Calculated properties

AlV2Ti3 (space group Cmmm) by vdW-DF2 (remark: doubtful: the cell and its end members may not have kept one structure) → mixing energy relative to V5Al and Ti5Al in the Cmmm structure 47.27 meV/atom